compound	space group	case	method	remark	result
corundum (Al2O3)	-	Pt-on-Al substitution (Pt_Al), charge -2, spin 1/2, about C1 symmetry, nucleus: Pt with 3 O at 2.01 to 2.12 Å, part of the defect and with the most spin	PBEsol on HSE06 geometries	transition-metal guests' couplings missed their lab check; this charge is never the stable one; much of the isotropic part may be the PAW potential's error; the orbital term is left out, and may be large	isotropic ¹⁹⁵Pt hyperfine coupling a 851 MHz
Si(100)-(2×1):H with one H per dimer atom	-	etch step (*Si)2(*SiH)Si• + F2(g) → (*Si)2(*SiH)SiF + F(g) (the dangling bond taking F from F2), 1.18 nm² cell	rev-vdW-DF2//r2SCAN+rVV10	not checked against measurements; other bonds change too	reaction energy (from the separated reactants to the separated products) -3.66 eV; reaction energy (from the separated reactants to the adsorbed products, before desorption) -7.76 eV; desorption energy of the gaseous product 4.10 eV
hydroxylated hexagonal La2O3(0001), with 10.0 OH per nm²	-	etch step HBr(g) → Br (on 2 La) + H (on 1 OH) (HBr splitting its H-Br bond, starting over La and O), 1.20 nm² cell	HSE06-D3(BJ)//r2SCAN+rVV10	not checked against measurements; other bonds change too; the surface has many forms, and lower ones may exist; the surface is metastable, as it has a lower form	energy of the same dissociation (from the separated reactants to its lowest product found, which may be bonded otherwise than in the equation) -2.50 eV
F impurity at the (21-31) twin boundary of hcp Ru	-	one solute atom per 0.93 nm²	GGA-PBEsol	only its sign in r2SCAN was checked against measurements	Rice-Wang change in the work of separation per solute atom (negative if embrittling) (solute left where the cleavage finds it) -3.29 eV
cubic Mo	Im-3m	substitutional-interstitial Ag-O pair (Ag on the Mo site), 108-site supercell, 2.61 Å apart, sharing 2 host neighbours, O beside 5 Mo	r²SCAN	-	change in the relaxation volume on pairing 0.4 Å³; largest displacement of a host atom 0.34 Å; Bader charge of Ag -0.50 e; shortest Ag-Mo distance 2.74 Å; displacement of Ag off the lattice site 0.09 Å; Bader charge of O -1.24 e
Ti(cyclo[CCHCHCHCH])(N(CH3)2)3 adsorbed on Si/Ti-terminated C54-TiSi2(131) (axes a < b < c)	-	-	RPBE//rev-vdW-DF2	the same calculation in rev-vdW-DF2 missed its lab check; an adsorbate's ring lies on the surface, and has nearly left its metal; some starts fell apart, so it may be short-lived	formation energy (against Ti(s), CH4(g), NH3(g) and H2(g)) 12.06 eV
ferroelectric orthorhombic HfO2	-	complex of an O interstitial and a Si-on-Hf substitution (O_i–Si_Hf), charge -1, spin 1/2, about C1 symmetry, nucleus: O with 1 Si at 1.77 Å and 2 Hf at 2.15 to 2.34 Å, 2.48 Å from the atom with the most spin	PBEsol on HSE06 geometries	this charge is never the stable one; the electron may be partly the host's own	isotropic ¹⁷O hyperfine coupling a -10.9 MHz; axial ¹⁷O hyperfine coupling b (A∥ = a + 2b) -7.68 MHz; quadrupole coupling eQVzz/h of ¹⁷O -3.85 MHz; net spin on the atom (in its Voronoi cell) 0.048 electrons
initially clean Al(111) with 10.9 Cl atoms added per nm²	-	recoil ejection of AlCl2 from the surface, kick along the outward normal to the group AlCl2 as a whole, which has 2 Al-Cl bonds to the surface and whose Al lies 1.96 Å below the highest atom, 0.83 nm² cell at 0 K	r2SCAN molecular dynamics	not checked against measurements	outward kinetic energy left to the AlCl3 once it has escaped (estimated after a recoil of 3.154 eV) 0.01 eV; outward kinetic energy left to the AlCl3 once it has escaped (estimated after a recoil of 3.361 eV) 0.10 eV; outward kinetic energy left to the AlCl3 once it has escaped (estimated after a recoil of 3.819 eV) 0.23 eV; outward kinetic energy left to the AlCl3 once it has escaped (estimated after a recoil of 4.208 eV) 0.39 eV; outward kinetic energy left to the AlCl3 once it has escaped (estimated after a recoil of 5.379 eV) 1.45 eV
SiGe:Mg (F-43m, N_Mg = 7.3×10²⁰ cm⁻³, 3.12% of Si sites)	-	ordered alloy, periodic array of neutral dopants, at the undoped r2SCAN lattice, site symmetry -43m	r²SCAN	not checked against measurements	mean nearest-neighbor distance of Mg 2.537 Å; displacement of Mg from the lattice site 0.00 Å; mean nearest-neighbor distance of the replaced atom in the undoped host 2.402 Å
low-cristobalite SiO2(101) carrying 4.9 single (Q³) SiOH groups per 100 Å²	-	reaction O-SiH2(NEt2)* + N2H4 → O-SiH2(NHNH2)* + HNEt2 (co-reactant's ligand exchange; following O-H* + SiH2(NEt2)2 → O-SiH2(NEt2)* + HNEt2; the grafted Si is bonded to one O of the surface), 1.63 nm² cell	rev-vdW-DF2//r2SCAN+rVV10	not checked against measurements; the by-product is still bonded	reaction energy (from the separated reactants to the adsorbed products, before desorption) -0.13 eV; desorption energy of the gaseous product 0.26 eV
InGaZnO4 with an amorphous structure	-	reaction In-O + H2S → In-SH + H-O of one molecule with one In-O bond, at one 2.09 Å bond picked for a low transition state, with the attacked In bonded to 5 O, and the leaving O to 1 Zn and 2 In at angles of 93° and 132° to the bond	r2SCAN+rVV10	a learned potential made the glass; other bonds change too; includes a lasting rearrangement of the glass	zero-point correction to the energy of the molecule beside the bond before it reacts (relative to the free gas and the empty glass) 0.14 eV
single Ge atom adsorbed on a suspended h-BN monolayer	-	-	HSE	the conduction band edge is a weakly bound state; such values missed their lab check	transition level below conduction band (+2/+1) 6.97 eV; transition level below conduction band (+1/0) 4.45 eV; transition level below conduction band (0/-1) 0.70 eV
Ge(100)-(2×1):H,OH with one of each on every dimer and all OH along the same edge of the row	-	Cl atom (bonded to Mo; one of 2 alike) of intact adsorbed MoO2Cl2, coverage 0.78 per nm²	HSE06 ΔSCF on r2SCAN+rVV10 geometries	not checked against measurements; less sure, as electrons probably drifted into a level that the hole pulls down	core-level Cl 2p3/2 binding-energy shift (relative to Cl bonded to Mo in gaseous MoO2Cl2) -2.91 eV
dangling bond of N3≡Ga• type near the SiO2 interface with both polar faces of Al0.25Ga0.75N	-	0.6 Å into the Al0.25Ga0.75N from interface 1, the metal face, (0001), of Al0.25Ga0.75N against SiO2, total charge 0, reaction: among the atoms of Ga-H + H2O, a step that breaks Ga-H, Ga-O and O-H and forms Al-O, Ga-O and H-H	r²SCAN	one path at one site in one model; a more direct path may be much lower; may include a change elsewhere in the stack; only H's modes are counted; not checked against measurements	zero-point correction to the forward barrier (with hydrogen) -0.112 eV; zero-point correction to the forward barrier (with deuterium) -0.079 eV; zero-point correction to the reverse barrier (with hydrogen) -0.015 eV; zero-point correction to the reverse barrier (with deuterium) -0.010 eV; zero-point correction to the reaction energy (with hydrogen) -0.097 eV; zero-point correction to the reaction energy (with deuterium) -0.069 eV
amorphous In-Zn oxide (In:Zn = 1:1)	-	O atom (bonded to 3 In and 1 Zn at 2.10 to 2.34 Å), defect-free, quenched sample 7	r2SCAN with semicore states	such values missed their lab check; a learned potential made the glass	quadrupole coupling C_Q of ¹⁷O -3.28 MHz
amorphous In-Ga-Zn-O (In:Ga:Zn = 1:2:1)	-	Ga atom (bonded to 6 O at 1.90 to 2.29 Å), defect-free, quenched sample 8	LAK on r2SCAN geometries	such values missed their lab check; a learned potential made the glass	quadrupole coupling C_Q of ⁷¹Ga 22.2 MHz
solid In(C8H7F3NO2)3 (C8H7F3NO2 has SMILES Cc1nc(C=C([O-])C(F)(F)F)oc1C)	-	molecular crystal, space group Pbca, 8 formula units per primitive cell, hypothetical packing copied from the Al analogue	rev-vdW-DF2	-	mean In-O bond length 2.176 Å; mean In-N bond length 2.242 Å; shortest intermolecular C-H contact 2.61 Å; shortest intermolecular F-H contact 2.38 Å; shortest intermolecular O-H contact 2.52 Å
an extra Au atom in fluorosilicate glass (SiOF) with 7% F	-	charge +1, mean over cells' lowest sites	r²SCAN	the glass is a bond-switching model	Bader charge of Au 0.57 e; net spin moment 0.0 μB
polar Pca2₁ ZrO2 with cation-site V and anion-site N fractions of 6.25% and 3.12% respectively	-	stress-free, one quasi-random Zr30V2O62N2 cell, uniform polarization reversal with oxygen crossing the cation planes, through Pbcm	r²SCAN	the same calculation in r2SCAN+rVV10 missed its lab check; real films switch at far lower fields	intrinsic coercive field from the path's steepest slope (forward) 13.6 MV/cm; intrinsic coercive field from the path's steepest slope (backward) 13.5 MV/cm
atomic N adlayer on the Al/Cu-terminated θ-CuAl2(101) surface	-	1.41 nm² cell	rev-vdW-DF2	the surface itself rearranges	work function (0.7 per nm²) 4.55 eV; mean Bader charge per adsorbate (0.7 per nm²) -2.45 e; work function (4.3 per nm²) 4.39 eV; mean Bader charge per adsorbate (4.3 per nm²) -2.42 e; work function (6.4 per nm²) 4.39 eV; mean Bader charge per adsorbate (6.4 per nm²) -2.23 e
gas-phase dissociative electron attachment e⁻ + Nb(SiMe3)F4 → NbF4⁻ + SiMe3	-	-	B2GP-PLYP-D3(BJ)//ωB97X-D3(BJ)	not checked against measurements	thermochemical threshold energy at 0 K 0.52 eV
vacancy-compensated HfO2:Y (space group Pca21, 6.25 at.% Y on a cation basis, 1.56% of O sites empty, dopants filling neighboring cation planes ⊥ c in turn)	-	stress-free, Hf30Y2O63 cell, uniform polarization reversal with oxygen crossing the cation planes, through Pbcm	r2SCAN+rVV10	-	volume per cation site (at the transition state) 32.69 Å³; calculated band gap (at the transition state) 3.60 eV
an O vacancy near the interface of ZrO2/SiO2 on Si(001)	-	0.1 Å into the amorphous ZrO2 from interface 3, the second interface of SiO2 with ZrO2, at a site bonded to 1 Si + 2 Zr	HSE	one site in one model; a lower structure may be missing; this method missed its lab check; includes rebonding	mass-weighted displacement ΔQ between the charge states (+2/0) 9.5 amu^½ Å
interstitial H close to the interface of HfO2 on the Ga-terminated (001) surface of GaAs	-	0.1 Å into the GaAs from interface 2, the lower cation-terminated (001) face of GaAs against HfO2, bonded to 1 O at charge +1, bonded to 1 Ga + 1 Hf at charge -1	r²SCAN	one site in one model; shallow levels aren't counted	stable charge with the Fermi level at the VBM of GaAs 1 e; stable charge with the Fermi level at the CBM of GaAs -1 e